{"compound": "TiMoN2", "space_group": "P-6m2", "system": "-2% biaxial strain in the (10-10) plane", "method": "PBEsol", "volume [Å³ per atom]": 9.4}
{"compound": "WVS2Se2", "space_group": "P3m1, trigonal", "system": "+2.4% biaxial strain in the (0001) plane", "method": "rev-vdW-DF2", "volume [Å³ per atom]": 19.6}
{"compound": "SnGa4Se7", "space_group": "Pc", "method": "PBEsol", "computed E_gap [eV]": 1.65, "observed": "band gap 2.55 eV (monoclinic, single crystal)"}
{"compound": "Hf3Ta3BC5", "space_group": "Cm, monoclinic", "system": "+1.6% biaxial strain in the (001) plane, other dimensions held", "method": "PET-OMat-S (machine-learned potential)", "strain-induced change in total energy [meV atom⁻¹]": 11.78, "mean in-plane normal stress in the tension-positive convention [GPa]": 9.549}
{"compound": "NbZrO4", "space_group": "P-4m2", "method": "BLYP", "volume [Å³ per atom]": 11.6}
{"compound": "TiCoSi", "space_group": "P-62m", "system": "+2% uniaxial strain along [1-100]", "method": "PET-OMat-S (machine-learned potential)", "volume [Å³ per atom]": 13.1}
{"compound": "α-aluminum fluoride", "system": "+2% biaxial strain in the (0001) plane", "method": "PET-OMat-S (machine-learned potential)", "strain-induced change in total energy [meV atom⁻¹]": 0.933, "mean in-plane normal stress in the tension-positive convention [GPa]": 0.099}
{"compound": "Cs2SrV4O12", "space_group": "P4/mmm, tetragonal", "system": "+1.5% uniaxial strain along [001]", "method": "GLLB-SC", "remark": "doubtful", "hole eff. mass (directional harmonic avg.) [mₑ]": 4.069}
{"compound": "HgZnSnS4", "space_group": "I-4, tetragonal", "method": "PBEsol", "volume [Å³ per atom]": 23.7}
{"compound": "W2NbSi6", "space_group": "C2/m, monoclinic", "method": "PBEsol", "volume [Å³ per atom]": 13.8}
{"compound": "zincblende aluminum phosphide", "system": "-0.8% biaxial strain in the (111) plane", "method": "PBE", "volume [Å³ per atom]": 20.6}
{"compound": "In2Ga3AlSb6", "space_group": "Pmm2, orthorhombic", "method": "r²SCAN", "remark": "doubtful: it includes the strain energy of another functional's geometry", "heat of formation [eV atom⁻¹]": -0.22}
{"compound": "MnFeNi2", "space_group": "Pmm2, orthorhombic", "system": "-3.6% uniaxial strain along [100]", "method": "PBEsol", "remark": "doubtful", "longest Fe bond length in the first coordination shell [Å]": 2.506, "strain averaged over the two transverse directions [%]": 0.824}
{"compound": "Ni6CuAl", "space_group": "P4/mmm, tetragonal", "method": "MACE-MPA-0 (machine-learned potential)", "heat of formation [eV atom⁻¹]": -0.19}
{"compound": "Ti3ReS8", "space_group": "P-6m2, hexagonal", "system": "on the lattice of Mo3ReS8", "method": "PBE", "highest spin moment of any atom [Bohr magnetons]": 0.000}
{"compound": "PdPtNi2", "space_group": "P4mm, tetragonal", "system": "on the lattice of CoPtNi2", "method": "rSCAN", "net magnetization [μB per atom]": 0.49}
{"compound": "ScYAl2O6", "space_group": "P4/mmm, tetragonal", "system": "at 20 GPa", "method": "PBEsol", "computed E_gap [eV]": 1.90}
{"compound": "manganese ditelluride", "space_group": "Pa-3, cubic", "system": "+1.5% biaxial strain in the (110) plane", "method": "PBE", "electronic DOS in a window of about ±0.4 eV centered on the Fermi energy [states/eV per atom]": 0.705, "spin polarization around the Fermi energy [%]": -19.05, "highest spin moment of any atom [Bohr magnetons]": 3.409, "strain-induced change in total energy [meV atom⁻¹]": 2.549, "mean in-plane normal stress in the tension-positive convention [GPa]": 1.296, "observed": "unstrained MnTe2 (pyrite, Pa-3): ordered moment 5 μB (for Mn)"}
{"compound": "InGaPSb", "space_group": "P3m1, trigonal", "system": "+0.5% biaxial strain in the (0001) plane", "method": "LDA (VWN)", "computed E_gap [eV]": 0.00}
{"compound": "SnSb2S2Te2", "space_group": "I-4m2, tetragonal", "method": "PBE", "a-axis length [Å]": 6.035, "c [Å]": 11.12, "ρ_calc [g cm⁻³]": 5.587, "nearest-neighbor distance averaged over all atoms [Å]": 2.873}
{"compound": "Cu2Pt", "space_group": "Immm", "method": "PBEsol", "electronic DOS in a window of about ±0.2 eV centered on the Fermi energy [states/eV per atom]": 0.413, "Fermi-surface average of vF [10⁵ m/s]": 6.436, "Drude plasma energy ħω_p averaged over directions [eV]": 6.234, "direction-averaged resistivity scaling figure of merit (ρ0λ) [10⁻¹⁶ Ω m²]": 8.991}
{"compound": "MoSe2", "system": "sheet, +2.4% uniaxial strain in its plane, at right angles to a shortest lattice vector", "method": "HSE03", "computed smallest direct gap [eV]": 1.774}
{"compound": "Ni6GeSi", "space_group": "P4/mmm, tetragonal", "system": "-3.6% biaxial strain in the (001) plane", "method": "PBEsol", "remark": "doubtful", "electronic DOS in a window of about ±0.2 eV centered on the Fermi energy [states/eV per atom]": 0.400, "strain-induced change in total energy [meV atom⁻¹]": 32.34}
{"compound": "Sr2Ag2SiGe", "space_group": "Pmm2, orthorhombic", "method": "PBE", "remark": "doubtful: it includes the strain energy of another functional's geometry", "heat of formation [eV atom⁻¹]": -0.37}